{"compound": "initially bare Pt(111), after adsorbing 15.0 Br per nm²", "system": "0.80 nm² cell", "method": "r2SCAN+rVV10", "remark": "a rebuilt layer, which a real surface needn't reach; from a provisional projection; r2SCAN+rVV10's magnetism here may be an artefact", "arithmetic mean of the Br-Pt ICOHP over added Br atoms bonded to 1 Pt [eV]": -2.75, "mean ICOBI per Br–Pt bond, added Br with 1 Pt neighbors": 0.54}